Computed values

Formula  Space group  Case  Method  Remark  Optimized power factor S²σ for electron doping (directional mean, model calibrated on full matrix elements) [μW/(cm K²)]
Na1 Nb1 S2  No. 194  -  a model fitted to full electron-phonon transport (PBEsol, on bands fitted to HSE06's)  -  38
1T-GeS2  -  -  a model fitted to full electron-phonon transport (PBEsol, on bands fitted to HSE06's)  -  16
Cs1 O2 Sm1  No. 194  -  a model fitted to full electron-phonon transport (PBEsol, on bands fitted to HSE06's)  -  5.4
perovskite PrScO3  -  -  a model fitted to full electron-phonon transport (PBEsol, on bands fitted to HSE06's)  -  5.2
Ag1 K2 P1  No. 63  -  a model fitted to full electron-phonon transport (PBEsol, on bands fitted to HSE06's)  -  5.0
CuPN2  I-42d  -  a model fitted to full electron-phonon transport (PBEsol, on bands fitted to HSE06's, with spin-orbit coupling)  -  18
ErAlO3 perovskite  -  -  a model fitted to full electron-phonon transport (PBEsol, on bands fitted to HSE06's)  -  4.2
chalcopyrite AgAlSe2  No. 122  -  a model fitted to full electron-phonon transport (PBEsol, on bands fitted to HSE06's)  -  6.3
chalcopyrite CuAlSe2  No. 122  -  a model fitted to full electron-phonon transport (PBEsol, on bands fitted to HSE06's)  -  8.7
FeSi-type RuSi  -  -  a model fitted to full electron-phonon transport (PBEsol, on bands fitted to HSE06's, with spin-orbit coupling)  -  36
1T-PtS2  -  -  a model fitted to full electron-phonon transport (PBEsol, on bands fitted to HSE06's, with spin-orbit coupling)  -  49
Li2 S4 W1  No. 121  -  a model fitted to full electron-phonon transport (PBEsol, on bands fitted to HSE06's, with spin-orbit coupling)  -  5.2
In1 N2 Y1  No. 51  -  a model fitted to full electron-phonon transport (PBEsol, on bands fitted to HSE06's)  -  4.8
Au2 Ba1 S2  No. 141  -  a model fitted to full electron-phonon transport (PBEsol, on bands fitted to HSE06's, with spin-orbit coupling)  -  7.1
Ca1 K2 O6 P2  No. 12  -  a model fitted to full electron-phonon transport (PBEsol, on bands fitted to HSE06's)  -  1.5
Al1 Sb1 Te1 Zn1  No. 160  -  a model fitted to full electron-phonon transport (PBEsol, on bands fitted to HSE06's, with spin-orbit coupling)  not converged  11
scheelite-type CaSeO4  -  -  a model fitted to full electron-phonon transport (PBEsol, on bands fitted to HSE06's)  -  1.8
Ag2 Se4 W1  No. 121  -  a model fitted to full electron-phonon transport (PBEsol, on bands fitted to HSE06's, with spin-orbit coupling)  -  9.6
BaSm2PtO5  P4/mbm  -  a model fitted to full electron-phonon transport (PBEsol, on bands fitted to HSE06's)  -  4.0
ordered Ga0.75Al0.25P  No. 121  -  a model fitted to full electron-phonon transport (PBEsol, on bands fitted to HSE06's)  -  39
In1 Li1 Mg2 Te4  No. 121  -  a model fitted to full electron-phonon transport (PBEsol, on bands fitted to HSE06's, with spin-orbit coupling)  -  5.0
Hf1 Mg1 N2  No. 141  -  a model fitted to full electron-phonon transport (PBEsol, on bands fitted to HSE06's)  -  11
CuAu-ordered Ga0.5Al0.5N  -  -  a model fitted to full electron-phonon transport (PBEsol, on bands fitted to HSE06's)  -  18
Li2MgSiTe4  I-42m  -  a model fitted to full electron-phonon transport (PBEsol, on bands fitted to HSE06's, with spin-orbit coupling)  -  7.7
Al1 Cd1 Cu1 Te3  No. 8  -  a model fitted to full electron-phonon transport (PBEsol, on bands fitted to HSE06's, with spin-orbit coupling)  -  11
Ag1 Al1 Mg2 Te4  No. 121  -  a model fitted to full electron-phonon transport (PBEsol, on bands fitted to HSE06's)  -  6.1
Mg1 N2 Zr1  No. 141  -  a model fitted to full electron-phonon transport (PBEsol, on bands fitted to HSE06's)  -  12
sphalerite ZnTe  -  -  a model fitted to full electron-phonon transport (PBEsol, on bands fitted to HSE06's, with spin-orbit coupling)  -  8.4
α′-Ga2S3  No. 9  -  a model fitted to full electron-phonon transport (PBEsol, on bands fitted to HSE06's)  -  3.6
wurtzite BeO  No. 186  -  a model fitted to full electron-phonon transport (PBEsol, on bands fitted to HSE06's)  -  28
Be1 Hg1 Te2  No. 122  -  a model fitted to full electron-phonon transport (PBEsol, on bands fitted to HSE06's, with spin-orbit coupling)  not converged  8.1
Be1 Te2 Zn1  No. 122  carriers: electrons  a model fitted to full electron-phonon transport (PBEsol, on bands fitted to HSE06's, with spin-orbit coupling)  -  13